DFT results

Within r2SCAN with HSE06 band edges, Hf5Ga3/GaAs(001) (remark: this method failed its lab check) is found to have an electron barrier of 0.59 eV and a hole barrier of 0.64 eV.

Within r2SCAN+rVV10, Mg(0001)/MgF2(101) is found to have a spacing of 2.09 Å.

Within r2SCAN+rVV10, tetragonal Ni3P(110) on top of cubic SiGe(110) (remark: this method failed a lab check: work of separation) is found to have a work of separation of 2.24 J/m².

Within r2SCAN+rVV10, orthorhombic Zr3AlN(010) on top of cubic ZnS(110) is found to have a shortest distance across of 2.60 Å and an interface dipole of -0.48 eV.

AuW on amorphous HfO2 was studied in DFT (r2SCAN) (remark: a learned potential made the glass), where its work function of the parted electrode equals 4.584 eV and its unrelaxed work of separation equals 0.936 J/m².

R-3m LaCuO2(01-12) on P-4m2 AlInP2(100) [zincblende (110)] was studied in r2SCAN+rVV10 with HSE06 band edges, where its valence offset (film less substrate) equals -0.86 eV and its conduction offset (film less substrate) equals 0.77 eV.

Within r2SCAN+rVV10 with dielectric-dependent hybrid r2SCAN band edges, the tetragonal ZnGeP2(110)/tetragonal CuGaSe2(110) heterojunction (remark: not checked against measurements) is found to have a valence offset (film less substrate) of -0.11 eV and a conduction offset (film less substrate) of 0.45 eV.

Ti2Cu3/SiGe(001) was studied in DFT (r2SCAN), where its interface energy equals -0.35 J/m².

the orthorhombic YFeO3(100)/orthorhombic Rh2O3(001) heterojunction was studied in r2SCAN+rVV10 with HSE06 band edges, where its valence offset (film less substrate) equals -0.75 eV and its conduction offset (film less substrate) equals 0.31 eV.

Within r2SCAN+rVV10, Cmcm BaZnOS(010) on Pm-3m CsAu(100) is found to have a work of separation of 0.70 J/m², a shortest distance across of 3.14 Å and an interface dipole of 0.25 eV.

Within dielectric-dependent PBE0, amorphous La0.7Ga0.3O1.5 on 4H-SiC (remark: a learned potential made the glass) is found to have a theoretical insulator gap of 5.305 eV.

Within r2SCAN with HSE06 band edges, VSb2/6H-SiC(0001) (remark: this method failed its lab check) is found to have an electron barrier of 0.75 eV and a hole barrier of 2.16 eV.

Within r2SCAN+rVV10, cubic Co(111) on top of hexagonal YCo5(0001) is found to have a work of separation of 4.94 J/m², a shortest distance across of 2.42 Å and a contact potential of 0.72 eV.

interfacial Ti_W in WSi2(110)/Si(001) (incorporated dose: 1.12x10^14 at/cm2) was studied in hybrid DFT (HSE06) (remark: another sort of site lies lower; an idealized interface; the same calculation in r2SCAN failed its lab check), where its energy relative to the main interface site (as an interstitial, in the interface) equals -0.43 eV, its energy relative to the main interface site (in place of W, in the second atomic layer of WSi2) equals 0.00 eV and its energy relative to the main interface site (in place of W, in the interior of WSi2) equals 0.25 eV.

Within DFT (r2SCAN), a Zr3Co/amorphous HfO2 stack (remark: a learned potential made the glass) is found to have a work function of the parted electrode of 3.383 eV and a unrelaxed work of separation of 3.506 J/m².

Within r2SCAN+rVV10, P6/mmm TaB2(0001) on P-3m1 Nd2O2Se(0001) (remark: this method failed a lab check: work of separation) is found to have a work of separation of 2.00 J/m².

Pt3Sn(111)/RuB2(210) was studied in r2SCAN+rVV10, where its work of separation equals 3.27 J/m², its work of adhesion (at most twice the metal's surface energy) equals 3.27 J/m² and its spacing equals 1.27 Å.

VPt2/4H-SiC(000-1) was studied in DFT (r2SCAN), where its interface energy equals 1.04 J/m².

Within HSE06+SOC, the GeSn (9.375% Sn)–SiGe (78.125% Ge) heterointerface, pseudomorphic on Ge(001) is found to have an electron barrier from the first layer into the second of 0.020 eV, a hole barrier from the first layer into the second of 0.333 eV, a theoretical first layer's gap of 0.459 eV and a theoretical second layer's gap of 0.813 eV.

Within dielectric-dependent PBE0, amorphous La0.6Al0.4O1.5 on 4H-SiC (remark: a learned potential made the glass) is found to have a theoretical insulator gap of 5.968 eV.

Within dielectric-dependent PBE0, amorphous La0.8Si0.2O0.97N0.42 on Si (remark: a learned potential made the glass; this method failed its lab check) is found to have a theoretical insulator gap of 3.722 eV.

Within r2SCAN with dielectric-dependent hybrid r2SCAN band edges, epitaxial BaSrO (75% Ba) on Si(001), with 0 added O atoms (remark: this method failed its lab check) is found to have a hole barrier of 2.66 eV and a photoemission threshold of 1.84 eV.

Within r2SCAN+rVV10 with HSE06 band edges, orthorhombic Cs2P3(001) with a rhombohedral PdCoO2(0001) overlayer (remark: this method failed a lab check: a barrier's change between two metals on one substrate) is found to have an electron barrier of 1.32 eV and a hole barrier of 0.07 eV.

Within r2SCAN+rVV10 with HSE06 band edges, tetragonal InGaSb2(100) [zincblende (110)] with a hexagonal C(0001) overlayer (remark: this method failed a lab check: a barrier's change between two metals on one substrate) is found to have an electron barrier of 0.10 eV and a hole barrier of 0.01 eV.